Simulation summary

r2SCAN+rVV10 run on orthorhombic PdSbSr (space group Pnma, orthorhombic) finished: occupied Pd d-band width (central 80% of states) = 2.52 eV
r2SCAN+rVV10 run on orthorhombic PdSbZr (space group Pnma, orthorhombic) finished: occupied Pd d-band width (central 80% of states) = 3.48 eV
PBE run on Th4Pd5Bi (space group Immm) finished: occupied Pd d-band width (central 80% of states) = 2.13 eV